formula; case; functional; remark; stable charge state at the VBM of 4H-SiC [e]; q at E_F = E_CBM (4H-SiC) [e]
V_Si near the interface in SiO2/4H-SiC model 3, with SiO2 on both polar faces; in 4H-SiC, 5.8 Å from interface 1 on the Si face (0001) facing SiO2, bonded to 4 C; TASK; "one site in one model; shallow levels aren't counted; the defect moves or rebonds away from this site; includes a wider rearrangement of the stack"; 2; -3